Crystal & Symmetry & Case & Functional & Remark & Mean atomic volume [Å^3/atom] \\
\hline
Ca$_{2}$CdIBr$_{5}$ & Cm, monoclinic & - & rVV10 & - & 32.6 \\
CaMn$_{2}$P$_{2}$ & P$\bar{3}$m1, trigonal & under uniaxial strain of +1.5% in the [0001] direction & TPSS & doubtful & 16.9 \\
Au$_{2}$In$_{2}$PdSb & R3m, rhombohedral & - & r2SCAN meta-GGA & - & 22.6 \\
ScPt$_{2}$Ga$_{4}$ & R$\bar{3}$m, rhombohedral & - & rVV10 & - & 17.6 \\
NbS$_{2}$ & R$\bar{3}$m, rhombohedral & - & HSE06+D3(BJ) & - & 18.4 \\
Ca$_{2}$MnI$_{6}$ & P$\bar{3}$1m, trigonal & - & rVV10 & - & 38.0 \\
Ca2AlC4 & I4/mmm & - & DFT-LDA & - & 13.5 \\
K$_{2}$CuBi & Cmcm, orthorhombic & - & r2SCAN50+SOC & - & 34.0 \\